Calculated properties

r2SCAN meta-GGA run on CoSnF6 (space group I4/m), spins alternating (001) planes (remark: doubtful: the run may have ended in a false, metastable or unconverged electronic or spin state) finished: energy relative to the ferromagnetic start = -5.13 meV per Co atom
PET-OMat-S (machine-learned potential) run on FeSi-type RuGe finished: volume = 14.6 Å³ per atom
evGW0@r2SCAN run on MgZn5S4Te2 (space group R3) finished: calculated band gap = 2.88 eV
r2SCAN meta-GGA run on Ga6PAs5 (space group C2), +1% uniaxial strain along [100] finished: volume = 22.4 Å³ per atom